DFT results

Crystal; Symmetry; Case; Theory; Remark; Highest zone-center phonon [cm-1]
ZrTiN2; #123; biaxially strained by -2.4% in the (001) plane, cell otherwise fixed; GGA-PBEsol; without LO-TO splitting; 655